First-principles data

a-InGaZnO4 (cooling rate 270 K/ps), O atom (bonded to 3 Zn; 3.12 Å from the defect) at interstitial H (charge +1; as a hydroxyl; nearest metals Zn at 2.4 Å, Zn at 2.6 Å, In at 2.7 Å, Ga at 3.0 Å and In at 3.0 Å) by LAK on r2SCAN geometries (remark: such values missed their lab check; a learned potential made the glass; includes a lasting rearrangement of the glass) => quadrupole coupling C_Q of ¹⁷O 4.45 MHz